Computed values

FeB-type ZrSi, (100)-oriented surface, film 3.5 angstroms in thickness by PBEsol -> nearest-neighbor distance averaged over all atoms 2.545 Å, height difference between the highest and lowest nuclei in the film 1.997 Å, separation of the closest pair of atoms 2.454 Å
YIn₂N₃ (space group P-3m1), (10-10)-oriented surface, film 5.9 angstroms in thickness by PBE -> nearest-neighbor distance averaged over all atoms 2.185 Å, height difference between the highest and lowest nuclei in the film 4.534 Å, separation of the closest pair of atoms 2.115 Å
ordered In₀.₇₅Ga₀.₂₅P (space group Cm), (010)-oriented surface, film 10.2 angstroms in thickness by r2SCAN -> nearest-neighbor distance averaged over all atoms 2.442 Å, height difference between the highest and lowest nuclei in the film 8.792 Å, separation of the closest pair of atoms 2.307 Å
AuCu₃Sn₄ (space group C2/m), (010)-oriented surface, film 8.5 angstroms in thickness by PBE -> nearest-neighbor distance averaged over all atoms 2.632 Å, height difference between the highest and lowest nuclei in the film 6.423 Å, separation of the closest pair of atoms 2.550 Å
CoPd (space group R-3m), (10-10)-oriented surface, film 5.4 angstroms in thickness by PBE -> nearest-neighbor distance averaged over all atoms 2.484 Å, height difference between the highest and lowest nuclei in the film 4.718 Å, separation of the closest pair of atoms 2.393 Å
NbSnSeS₃ (space group Pm), atomically thin sheet, 1L by PBE+D3(BJ) -> nearest-neighbor distance averaged over all atoms 2.493 Å, geometric thickness (center to center of the outermost atoms) 3.088 Å, cell parameter a 3.546 Å, cell parameter along the b axis 6.541 Å
WN (space group P6₃/mmc), (10-10)-oriented surface, film 9.8 angstroms in thickness by PBEsol -> nearest-neighbor distance averaged over all atoms 2.136 Å, height difference between the highest and lowest nuclei in the film 8.566 Å, separation of the closest pair of atoms 2.100 Å
Sc3AlN4 (space group C2/m), (010) surface, 4.6 Å film by r2SCAN -> nearest-neighbor distance averaged over all atoms 2.016 Å, height difference between the highest and lowest nuclei in the film 3.102 Å, separation of the closest pair of atoms 1.847 Å